{"formula": "rhombohedral Ti2W2C3", "sg": "R-3m", "xc": "r2SCAN meta-GGA", "E_f [eV atom⁻¹]": -0.62}
{"formula": "monoclinic MgHf4N5", "sg": "C2/m", "xc": "r2SCAN meta-GGA", "E_f [eV atom⁻¹]": -1.81}
{"formula": "monoclinic Y3NTe3", "sg": "P21/c", "xc": "r2SCAN meta-GGA", "E_f [eV atom⁻¹]": -1.77}
{"formula": "Al3GeCN3", "sg": "Pm", "xc": "HSE06 hybrid DFT", "E_f [eV atom⁻¹]": -0.92}
{"formula": "cubic Ca6TaO8", "sg": "Fm-3m", "xc": "r2SCAN meta-GGA", "E_f [eV atom⁻¹]": -3.15}
{"formula": "orthorhombic Y3Au4Zn2", "sg": "Amm2", "xc": "r2SCAN meta-GGA", "E_f [eV atom⁻¹]": -0.80}
{"formula": "BaMnTeO6", "sg": "P312", "xc": "r2SCAN+U+rVV10", "E_f [eV atom⁻¹]": -2.04}
{"formula": "CuAu-ordered GaAlAs2", "sg": "P-4m2", "xc": "HSE06+D3", "E_f [eV atom⁻¹]": -0.48}
{"formula": "triclinic Cd8Sn4Ge4BiP15", "sg": "P1", "xc": "r2SCANh", "E_f [eV atom⁻¹]": -0.15}
{"formula": "monoclinic Ca3Ga2P4", "sg": "C2/c", "xc": "r2SCAN+rVV10", "E_f [eV atom⁻¹]": -1.05}
{"formula": "triclinic Rb2PbO2", "sg": "P-1", "xc": "r2SCAN meta-GGA", "E_f [eV atom⁻¹]": -1.37}
{"formula": "triclinic BiSeS5", "sg": "P1", "xc": "r2SCAN+rVV10", "E_f [eV atom⁻¹]": -0.02}
{"formula": "MgB2C2", "sg": "Pnnm", "xc": "r2SCAN meta-GGA", "E_f [eV atom⁻¹]": -0.23}
{"formula": "orthorhombic HgSn3SbP", "sg": "Imm2", "xc": "r2SCAN+rVV10", "E_f [eV atom⁻¹]": 0.08}
{"formula": "Li2SrSnTe4", "sg": "I-42m", "xc": "HSE06+D3", "E_f [eV atom⁻¹]": -1.00}
{"formula": "rhombohedral MgSnF6 (magnesium hexafluorostannate)", "sg": "R-3", "xc": "r2SCAN meta-GGA", "E_f [eV atom⁻¹]": -3.17}